Calculated properties

At the r2SCAN level, magnesium metastannate [I4/mcm] (remark: has imaginary modes) shows a most imaginary phonon frequency of -298 cm-1, a highest phonon frequency of 963 cm-1 and a highest longitudinal phonon frequency at gamma of 963 cm-1.